Computed values

Within DFT-PBEsol, TiPd (space group P4/mmm) is found to have a formation energy of -0.51 eV/atom.
Within r²SCAN-L, cubic Nb2CrCu (space group #225) is found to have a formation energy of 0.16 eV/atom.
orthorhombic ScTaIr2 (space group #65) was studied in rev-vdW-DF2, where its formation energy equals -0.73 eV/atom.
rhombohedral In3Al2N2As3 (space group #160) was studied in DFT-r2SCAN, where its formation energy equals -0.21 eV/atom.
tetragonal Ag2GaBS4 (space group #82) was studied in r²SCAN+D3(BJ), where its formation energy equals -0.54 eV/atom.
Within BEEF-vdW, Cs4AuCl3 (space group Pm-3m) is found to have a formation energy of -1.73 eV/atom.
Within SCAN, rhombohedral TaPt (space group #166) (remark: doubtful: it includes the strain energy of another functional's geometry) is found to have a formation energy of -0.44 eV/atom.
tetragonal BaZn2Al2 (space group #123) was studied in DFT-PBEsol, where its formation energy equals -0.22 eV/atom.